Simulation summary

nickel monosilicide in Pnma, No. 62, migration of the chromium interstitial, axes b < a < c by DFT-r2SCAN (remark: not checked against measurements) => E$_m$ in the (100) plane 2.56 eV, upper bound on the barrier to 3D long-range migration, E$_m$ 2.69 eV, formation energy of the highest transition state for Cr migration, referenced to bulk Cr 4.52 eV, energy of the true interstitial relative to the lowest-energy configuration, in which it occupies a host site 1.70 eV, interstitial migration energy E$_m$ along a path that never takes a substitutional site 0.86 eV
β-Si3N4(0001) with 6.0 NH2 and 6.0 NH per nm², C atom (in a molecule with no bond to the surface; bonded to 2 H, N and C; C-N 1.46 Å, C-C 1.52 Å) of intact adsorbed Ta(NtBu)(NEt2)3, coverage 0.67 per nm² by PBEsol ΔSCF on r²SCAN+rVV10 geometries (remark: its lab check passed, but had no case like this) => E$_B$(C 1s) (adsorbate-free surface E$_{vac}$ = 0, calibrated to one experimental line) 289.40 eV